First-principles data

formula & system & theory & remark & result \\
\hline
cleavage of the B–O bond in the borosilicate glass model cluster BF2–OSi(OH)3 by aqueous F⁻ & with 3 extra explicit water molecules and 1 M etchant, via an associative route & ωB97M-V/C-PCM//B3LYP-D4 & this method missed its lab check & ΔGRC relative to isolated reactants (T = 25 °C) 7.6 kJ mol⁻¹; Gibbs free energy of the first intermediate (adduct) relative to the separated reactants at 25 °C -54.8 kJ mol⁻¹; ΔG of TS2 vs. separated reactants (H transfer, 25 °C) 41.3 kJ mol⁻¹; G_rel of intermediate 2 (adduct, 25 °C, reference: reactants at infinite separation) -1.8 kJ mol⁻¹; Gibbs energy of the third transition state relative to the separated reactants (B-F forms and B-O breaks, 25 °C) 51.3 kJ/mol; relative Gibbs energy of the post-reaction complex (25 °C, separated reactants as zero) -75.2 kJ mol⁻¹ \\
Si-O bond breaking by F⁻ in the water-solvated Si(CH3)(OH)2-OSiH3 cluster model of a low-dielectric-constant organosilicate & with 3 extra explicit water molecules and 1 M etchant, via an associative route & ωB97M-V/SMD//B3LYP-D4 & this method missed its lab check & ΔGRC relative to isolated reactants (T = 25 °C) 19.3 kJ mol⁻¹; G(TS1) − G(separated reactants) for Si–F formation at 25 °C 58.7 kJ mol⁻¹; Gibbs energy of the addition intermediate at 25 °C measured from the isolated reactants 41.8 kJ mol⁻¹; Gibbs free energy change ΔG on going from the separated reactants to the second TS (Si–O scission) at 25 °C 64.0 kJ mol⁻¹; relative Gibbs energy of the post-reaction complex (25 °C, separated reactants as zero) 34.3 kJ mol⁻¹ \\
aqueous reaction between the HF2⁻ anion and Si(CH2SiH3)F2-CH2SiH3 (a cluster analogue of SiC or SiCO) that breaks the Si–C linkage & with 3 extra explicit water molecules and 1 M etchant, via an associative route & LC-ωPBE-D3(BJ)/SMD//B3LYP-D4 & this method missed its lab check & ΔGRC relative to isolated reactants (T = 25 °C) 31.7 kJ mol⁻¹; G(TS1) − G(separated reactants) for Si–F formation at 25 °C 50.1 kJ mol⁻¹; Gibbs energy of the addition intermediate at 25 °C measured from the isolated reactants 33.0 kJ mol⁻¹; Gibbs free energy of TS2 (Si–C bond cleavage with H transfer) relative to the separated reactants at 25 °C 145.9 kJ mol⁻¹; relative Gibbs energy of the post-reaction complex (25 °C, separated reactants as zero) -77.5 kJ mol⁻¹ \\
the aqueous cleavage of the Zn-O bond of Zn(OH)(H2O)2-OGa(OH)2(H2O) (a cluster model of an oxide of In, Ga, Zn or Sn, such as IGZO or ITO) by H2O2 (keeping its O-O bond) & 3 further explicit waters, etchant at 1 mol/L, a path on which the metal first binds the new group & r²SCAN-D4/SMD//B3LYP-D4 & this method missed its lab check; includes the metal's uptake of water; the metal may hold too few waters; forms with a further bridge, which can be much lower, were left out & ΔGRC relative to isolated reactants (T = 25 °C) -12.9 kJ mol⁻¹; free energy of TS1 with respect to the isolated reactants at 25 °C (Zn–O formation with 2 H transfers) -6.6 kJ mol⁻¹; relative Gibbs energy ΔG of the intermediate (bond uncleaved, incoming non-water group bound to the metal, 25 °C, separated reactants as zero) -14.7 kJ mol⁻¹; Gibbs free energy change ΔG on going from the separated reactants to the second TS (Zn–O scission) at 25 °C 1.3 kJ mol⁻¹; relative Gibbs energy of the post-reaction complex (25 °C, separated reactants as zero) -0.4 kJ mol⁻¹ \\
Si–O bond cleavage in SiH(OH)2–OSiH3 (HSQ cluster model) by OH⁻ in aqueous solution & with 3 extra explicit water molecules and 1 M etchant, via an associative route & DLPNO-CCSD(T)/CBS//B3LYP-D4 plus ωB97M-V/SMD solvation & this method missed its lab check & ΔGRC relative to isolated reactants (T = 25 °C) -13.0 kJ mol⁻¹; G(TS1) − G(separated reactants) for Si–O formation at 25 °C 41.1 kJ mol⁻¹; Gibbs energy of the addition intermediate at 25 °C measured from the isolated reactants 7.2 kJ mol⁻¹; Gibbs free energy change ΔG on going from the separated reactants to the second TS (Si–O scission) at 25 °C 19.8 kJ mol⁻¹; relative Gibbs energy of the post-reaction complex (25 °C, separated reactants as zero) -10.7 kJ mol⁻¹ \\
aqueous reaction of HCl with Si(OH)3–NHSiH3 (a molecular model of silicon nitride) to cleave the Si–N linkage & associative reaction path, 1 M etchant as a preformed complex, 3 added explicit waters & LC-ωPBE-D3(BJ)/SMD//B3LYP-D4 & this method missed its lab check & ΔGRC relative to isolated reactants (T = 25 °C) -4.9 kJ mol⁻¹; G(TS1) − G(separated reactants) for Si–Cl formation at 25 °C 32.0 kJ mol⁻¹; Gibbs energy of the addition intermediate at 25 °C measured from the isolated reactants 22.5 kJ mol⁻¹; Gibbs free energy change ΔG on going from the separated reactants to the second TS (Si–N scission) at 25 °C 45.0 kJ mol⁻¹; relative Gibbs energy of the post-reaction complex (25 °C, separated reactants as zero) 6.7 kJ mol⁻¹ \\
HCl attack on a GeF3-OSiH3 cluster representing oxidized SiGe with Ge–O bond rupture in aqueous medium & associative reaction path, 1 M etchant as a preformed complex, 3 added explicit waters & LC-ωPBE-D3(BJ)/SMD//B3LYP-D4 & this method missed its lab check & ΔGRC relative to isolated reactants (T = 25 °C) 36.3 kJ mol⁻¹; Gibbs free energy of the first intermediate (adduct) relative to the separated reactants at 25 °C -23.3 kJ mol⁻¹; free energy of the second transition state (Ge–O bond formation and hydrogen transfer) with respect to the isolated reactants at 25 °C -13.7 kJ mol⁻¹; G_rel of intermediate 2 (adduct, 25 °C, reference: reactants at infinite separation) -29.2 kJ mol⁻¹; Gibbs energy ΔG at 25 °C of the third intermediate (an adduct) referenced to infinitely separated reactants -37.2 kJ mol⁻¹; relative Gibbs energy of intermediate 4 (adduct, 25 °C, separated reactants taken as zero) -12.5 kJ mol⁻¹ \\
the aqueous cleavage of the Si-Si bond of SiH2(OH)-SiH2SiH3 (a cluster model of silicon) by HF & 3 further explicit waters, etchant at 1 mol/L, associative path & r²SCAN-D4/SMD//B3LYP-D4 & this method missed its lab check & ΔGRC relative to isolated reactants (T = 25 °C) 18.5 kJ mol⁻¹; relative Gibbs energy of TS1 (Si-F bond forming and H transfer, 25 °C, separated reactants taken as zero) 53.0 kJ mol⁻¹; Gibbs free energy of the first intermediate (adduct) relative to the separated reactants at 25 °C 43.0 kJ mol⁻¹; Gibbs energy change from the separated reactants to transition state 2 (Si–Si bond scission) at 25 °C 72.2 kJ mol⁻¹; G_rel of intermediate 2 after bond scission and attachment of a new group to the center (25 °C, reference: separated reactants) 55.4 kJ mol⁻¹; relative Gibbs energy of the post-reaction complex (25 °C, separated reactants as zero) -88.7 kJ mol⁻¹ \\
aqueous cleavage of the Ge-Ge bond of Ge(GeH3)(OH)2-GeH3 (a cluster model of germanium) by HF with HCl & associative reaction path, 1 M etchant as a preformed complex, 3 added explicit waters & PBE0-D3(BJ)/SMD//B3LYP-D4 & this method missed its lab check & ΔGRC relative to isolated reactants (T = 25 °C) 3.3 kJ mol⁻¹; free energy of TS1 with respect to the isolated reactants at 25 °C (Ge–F formation with 3 H transfers) 24.5 kJ mol⁻¹; Gibbs free energy of the first intermediate (adduct) relative to the separated reactants at 25 °C 9.3 kJ mol⁻¹; Gibbs free energy change from the separate reactants to transition state 2 (Ge–Ge bond rupture with 2 H transfers) at 25 °C 138.4 kJ mol⁻¹; G_rel of intermediate 2 after bond scission and attachment of a new group to the center (25 °C, reference: separated reactants) 122.9 kJ mol⁻¹; Gibbs free energy change at 25 °C from the separated reactants to the third transition state (2 H transfers) 127.2 kJ mol⁻¹ \\
the aqueous cleavage of the Al-O bond of [Al(OH)(H2O)4-OH2]²⁺ by water & 3 further explicit waters, in pure water, water exchange & PBE0-D3(BJ)/SMD//B3LYP-D4 & this method missed its lab check; continuum solvation is poor at so high a charge & ΔGRC relative to isolated reactants (T = 25 °C) -29.6 kJ mol⁻¹; Gibbs free energy of activation for Al–O bond cleavage at 25 °C relative to the separated reactants 2.6 kJ mol⁻¹; relative Gibbs energy of the post-reaction complex (25 °C, separated reactants as zero) -31.2 kJ mol⁻¹ \\
the aqueous cleavage of the Ge-Si bond of Ge(SiH3)(OH)2-SiH3 (a cluster model of SiGe) by HF with H3O⁺ & 3 further explicit waters, etchant at 1 mol/L, its parts already together, associative path & r²SCAN-D4/SMD//B3LYP-D4 & this method missed its lab check & ΔGRC relative to isolated reactants (T = 25 °C) 5.5 kJ mol⁻¹; relative Gibbs energy of TS1 (Ge-F bond forming and H transfer, 25 °C, separated reactants taken as zero) 17.4 kJ mol⁻¹; Gibbs free energy of the first intermediate (adduct) relative to the separated reactants at 25 °C 4.5 kJ mol⁻¹; G_rel of intermediate 2 after bond scission and attachment of a new group to the center (25 °C, reference: separated reactants) 157.3 kJ mol⁻¹; relative Gibbs energy of the post-reaction complex (25 °C, separated reactants as zero) -22.4 kJ mol⁻¹ \\
cleavage of the Si-N bond in Si(NHSiH3)F2-NHSiH3 (a Si3N4 model cluster) by aqueous F⁻ & with 3 extra explicit water molecules and 1 M etchant, via an associative route & r²SCAN-D4/SMD//B3LYP-D4 & this method missed its lab check & ΔGRC relative to isolated reactants (T = 25 °C) 18.5 kJ mol⁻¹; relative Gibbs energy of TS1 (Si-O bond forming and H transfer, 25 °C, separated reactants taken as zero) 44.9 kJ mol⁻¹; Gibbs free energy of the first intermediate (adduct) relative to the separated reactants at 25 °C 13.9 kJ mol⁻¹; Gibbs free energy change from the isolated reactants to the second transition state (involving 2 H transfers) at 25 °C 33.9 kJ mol⁻¹; G_rel of intermediate 2 (adduct, 25 °C, reference: reactants at infinite separation) 3.2 kJ mol⁻¹; free energy of the Si–F bond-forming transition state TS3 relative to the isolated reactants at 25 °C 41.6 kJ mol⁻¹ \\
the aqueous cleavage of the Si-Si bond of Si(OH)3-SiH3 (a cluster model of silicon) by F⁻ & 3 further explicit waters, etchant at 1 mol/L, associative path & DLPNO-CCSD(T)/CBS//B3LYP-D4 plus ωB97M-V/SMD solvation & this method missed its lab check & ΔGRC relative to isolated reactants (T = 25 °C) 16.8 kJ mol⁻¹; G(TS1) − G(separated reactants) for Si–F formation at 25 °C 47.0 kJ mol⁻¹; Gibbs free energy of the first intermediate (adduct) relative to the separated reactants at 25 °C 30.5 kJ mol⁻¹; Gibbs energy change from the separated reactants to transition state 2 (Si–Si bond scission) at 25 °C 55.3 kJ mol⁻¹; G_rel of intermediate 2 after bond scission and attachment of a new group to the center (25 °C, reference: separated reactants) 23.2 kJ mol⁻¹; Gibbs energy ΔG of transition state 3 (hydrogen transfer step) with respect to infinitely separated reactants at 25 °C 27.4 kJ mol⁻¹ \\
Si–O bond cleavage in Si(OSiH3)3-OH (a cluster model of SiO2) by H2O2 in aqueous solution with the reagent's O–O bond left intact & with 3 extra explicit water molecules and 1 M etchant, via an associative route & ωB97M-V/C-PCM//B3LYP-D4 & this method missed its lab check & ΔGRC relative to isolated reactants (T = 25 °C) 24.1 kJ mol⁻¹; free energy of TS1 with respect to the isolated reactants at 25 °C (Si–O formation with 3 H transfers) 94.9 kJ mol⁻¹; Gibbs energy of the addition intermediate at 25 °C measured from the isolated reactants 72.1 kJ mol⁻¹; Gibbs free energy change ΔG on going from the separated reactants to the second TS (Si–O scission) at 25 °C 76.8 kJ mol⁻¹; relative Gibbs energy of the post-reaction complex (25 °C, separated reactants as zero) 36.9 kJ mol⁻¹ \\
wet-etch step in which aqueous HF2⁻ and NH4⁺ together break the Si-O bond of the SiO2 model Si(OH)2F-OSi(OH)3 & associative reaction path, 1 M etchant as a preformed complex, 3 added explicit waters & ωB97M-V/C-PCM//B3LYP-D4 & this method missed its lab check & ΔGRC relative to isolated reactants (T = 25 °C) 12.4 kJ mol⁻¹; G(TS1) − G(separated reactants) for Si–F formation at 25 °C 33.8 kJ mol⁻¹; Gibbs free energy of the first intermediate (adduct) relative to the separated reactants at 25 °C 19.2 kJ mol⁻¹; G_rel of intermediate 2 (adduct, 25 °C, reference: reactants at infinite separation) 39.1 kJ mol⁻¹; Gibbs energy ΔG of the Si–O bond-breaking transition state TS3 at 25 °C referenced to infinitely separated reactants 41.1 kJ mol⁻¹; relative Gibbs energy of the post-reaction complex (25 °C, separated reactants as zero) -10.5 kJ mol⁻¹ \\
SiH(GeH3)2-H + HO2⁻ reaction (Si-H oxidation in water, cluster model of SiGe) & 3 extra explicit H2O, [etchant] = 1 M, multistep oxidation pathway & ωB97M-V/SMD//B3LYP-D4 & this method missed its lab check & ΔGRC relative to isolated reactants (T = 25 °C) 20.5 kJ mol⁻¹; G(TS1) − G(separated reactants) for Si–O formation at 25 °C 29.9 kJ mol⁻¹; Gibbs energy of the addition intermediate at 25 °C measured from the isolated reactants 15.2 kJ mol⁻¹; Gibbs energy at 25 °C of the second activated complex (formation of H–O, scission of Si–H and O–O, transfer of hydrogen) taking the separated reactants as zero 88.2 kJ mol⁻¹; relative Gibbs energy of the post-reaction complex (25 °C, separated reactants as zero) -412.6 kJ mol⁻¹ \\
wet-etch step in which HF in water breaks the Sc-N bond of the ScN cluster model Sc(OH)2(H2O)-NHSc(OH)2(H2O) & 3 additional explicit H₂O, etchant at 1 mol L⁻¹, path starting with binding of the new group at the metal center & LC-ωPBE-D3(BJ)/SMD//B3LYP-D4 & this method missed its lab check; includes the metal's uptake of water; the metal may hold too few waters; forms with a further bridge, which can be much lower, were left out & ΔGRC relative to isolated reactants (T = 25 °C) -86.1 kJ mol⁻¹; G(TS1) − G(separated reactants) for Sc–F formation at 25 °C -43.6 kJ mol⁻¹; relative Gibbs energy ΔG of the intermediate (bond uncleaved, incoming non-water group bound to the metal, 25 °C, separated reactants as zero) -106.4 kJ mol⁻¹; Gibbs energy of the Sc–N cleavage/H-transfer transition state TS2 at 25 °C relative to the reactants at infinite separation -44.1 kJ mol⁻¹; relative Gibbs energy of the post-reaction complex (25 °C, separated reactants as zero) -142.8 kJ mol⁻¹ \\
aqueous cleavage of the Si-C bond of Si(CH2SiH3)(OH)2-CH2SiH3 (a cluster model of SiC or SiCO) by water (helped by H2PO4⁻) & with 3 extra water molecules treated explicitly, 1 mol L⁻¹ etchant, via a dissociative pathway & ωB97M-V/SMD//B3LYP-D4 & this method missed its lab check & ΔGRC relative to isolated reactants (T = 25 °C) 12.5 kJ mol⁻¹; Gibbs energy of the first transition state relative to the separated reactants (Si-C breaks and 2 H transfers, 25 °C) 156.8 kJ/mol; intermediate-state free energy ΔG measured from the separate reactants at 25 °C (bond ruptured, nothing bound in its place) 111.0 kJ mol⁻¹; relative Gibbs energy of the post-reaction complex (25 °C, separated reactants as zero) -74.7 kJ mol⁻¹ \\
the aqueous cleavage of the Si-Si bond of SiF-Si at a corner of a ten-atom cage cut from silicon and capped with H, as on a (111) face (a cluster model of silicon) by water & 3 further explicit waters, in pure water, associative path & LC-ωPBE-D3(BJ)/SMD//B3LYP-D4 & this method missed its lab check & ΔGRC relative to isolated reactants (T = 25 °C) 23.1 kJ mol⁻¹; G(TS1) − G(separated reactants) for Si–O formation at 25 °C 84.7 kJ mol⁻¹; Gibbs energy of the addition intermediate at 25 °C measured from the isolated reactants 74.0 kJ mol⁻¹; Gibbs free energy change from the separate reactants to transition state 2 (Si–Si bond rupture with 2 H transfers) at 25 °C 117.9 kJ mol⁻¹; relative Gibbs energy of the post-reaction complex (25 °C, separated reactants as zero) -47.2 kJ mol⁻¹ \\
aqueous cleavage of the Si-N bond of Si(NHSiH3)2F-NHSiH3 (a cluster model of silicon nitride) by NH2OH (by its O) & with 3 extra explicit water molecules and 1 M etchant, via an associative route & r²SCAN-D4/SMD//B3LYP-D4 & this method missed its lab check & ΔGRC relative to isolated reactants (T = 25 °C) 25.4 kJ mol⁻¹; G(TS1) − G(separated reactants) for Si–O formation at 25 °C 39.9 kJ mol⁻¹; Gibbs free energy of the first intermediate (adduct) relative to the separated reactants at 25 °C 16.6 kJ mol⁻¹; ΔG of TS2 vs. separated reactants (H transfer, 25 °C) 52.9 kJ mol⁻¹; G_rel of intermediate 2 (adduct, 25 °C, reference: reactants at infinite separation) 26.1 kJ mol⁻¹; Gibbs energy ΔG at 25 °C of the third intermediate (an adduct) referenced to infinitely separated reactants 19.0 kJ mol⁻¹ \\
reaction in which OH⁻ cleaves the Ti–N bond of Ti(OH)3-NHTi(OH)3, a model fragment of an oxidised titanium nitride surface, in an aqueous medium & 3 extra explicit H2O, [etchant] = 1 M, hydrolysis pathway & r²SCAN-D4/SMD//B3LYP-D4 & this method missed its lab check; includes the metal's uptake of water; the metal may hold too few waters; forms with a further bridge, which can be much lower, were left out & ΔGRC relative to isolated reactants (T = 25 °C) -64.1 kJ mol⁻¹; Gibbs energy of the transition state relative to the separated reactants (Ti-N breaks and H transfer, 25 °C) -58.4 kJ/mol; relative Gibbs energy of the post-reaction complex (25 °C, separated reactants as zero) -112.7 kJ mol⁻¹ \\
the aqueous cleavage of the Si-O bond of SiF3-OSi(OH)3 (a cluster model of SiO2) by F⁻ with NH4⁺ & 3 further explicit waters, etchant at 1 mol/L, its parts already together, associative path & r²SCAN-D4/SMD//B3LYP-D4 & this method missed its lab check & ΔGRC relative to isolated reactants (T = 25 °C) -1.0 kJ mol⁻¹; G(TS1) − G(separated reactants) for Si–F formation at 25 °C 4.1 kJ mol⁻¹; Gibbs free energy of the first intermediate (adduct) relative to the separated reactants at 25 °C -40.0 kJ mol⁻¹; free energy of the second transition state (formation of the Si–O bond) relative to the isolated reactants at 25 °C -17.7 kJ mol⁻¹; G_rel of intermediate 2 (adduct, 25 °C, reference: reactants at infinite separation) -33.6 kJ mol⁻¹; Gibbs energy ΔG at 25 °C of the third intermediate (an adduct) referenced to infinitely separated reactants -8.7 kJ mol⁻¹ \\
acid hydrolysis of the Si–Br bond in SiH2(SiH3)–Br (a cluster model of halogen-etched silicon) by H3O⁺ in aqueous solution & with 3 extra explicit water molecules and 1 M etchant, via an associative route & PBE0-D3(BJ)/SMD//B3LYP-D4 & this method missed its lab check; probably too high, as the hydronium must stay beside the bond & ΔGRC relative to isolated reactants (T = 25 °C) 35.3 kJ mol⁻¹; Gibbs energy of the addition intermediate at 25 °C measured from the isolated reactants 46.1 kJ mol⁻¹; Gibbs energy of the Si–Br cleavage/H-transfer transition state TS2 at 25 °C relative to the reactants at infinite separation 52.8 kJ mol⁻¹; relative Gibbs energy of the post-reaction complex (25 °C, separated reactants as zero) 44.8 kJ mol⁻¹ \\
OH⁻ attack on an In(OH)F(H2O)-NHIn(OH)2(H2O) cluster representing InN with In–N bond rupture in aqueous medium & 3 extra explicit H2O, [etchant] = 1 M, hydrolysis pathway & LC-ωPBE-D3(BJ)/SMD//B3LYP-D4 & this method missed its lab check; includes the metal's uptake of water; the metal may hold too few waters; forms with a further bridge, which can be much lower, were left out & ΔGRC relative to isolated reactants (T = 25 °C) -42.4 kJ mol⁻¹; Gibbs free energy of activation for In–N bond cleavage at 25 °C relative to the separated reactants 20.8 kJ mol⁻¹; relative Gibbs energy of the post-reaction complex (25 °C, separated reactants as zero) -29.1 kJ mol⁻¹ \\